{"formula": "Zr3PbC", "sg": "Pm-3m", "case": "(310) surface", "xc": "r²SCAN", "surface formation energy [J/m²]": 1.6}
{"formula": "CaNiGa2", "sg": "Cmcm", "case": "(010) surface", "xc": "r²SCAN", "non-dissociative NH3 adsorption energy with the r2SCAN functional [eV]": -0.82}
{"formula": "ZnIn2SnO6", "sg": "R3, no. 146", "case": "start: HSE06", "xc": "G0W0@HSE06 (with r2SCAN's spin-orbit coupling added)", "lowest direct HSE06+G0W0 bandgap with SOC [eV]": 3.75, "excess of the smallest direct quasiparticle bandgap over the fundamental one in one-shot GW from HSE06, with spin–orbit interaction [eV]": 0.03}
{"formula": "(21-31) Ta6Nb surface", "sg": "R-3, no. 148", "xc": "r²SCAN", "remark": "on (21−31), with the saddle 0.41 eV below the gas", "dissociative adsorption barrier of gas-phase NH3 (r2SCAN) [eV]": 0.00}
{"formula": "FeIr3", "sg": "I4/mmm, no. 139", "xc": "r²SCAN", "average formation energy E_f for a vacancy set [eV]": 2.17}
{"formula": "FeAl31O48", "sg": "R3, no. 146", "xc": "PBE0", "density ρ [g cm⁻³]": 4.05, "E_compound − E_competing phases [meV/atom]": 6}
{"formula": "(21-31) Be2GeO4 surface", "sg": "R-3, no. 148", "xc": "G0W0@r2SCAN, with the vacuum from r2SCAN", "remark": "about 0.9 eV less on a face of like energy", "electron affinity χ of the lowest-energy surface from G_0W_0 [eV]": 2.49, "ionisation energy of the most stable surface (G₀W₀) [eV]": 10.07}
{"formula": "Co3PbSn5", "sg": "C2/m, no. 12", "xc": "r²SCAN", "shear elastic modulus [GPa]": 45, "E [GPa]": 115}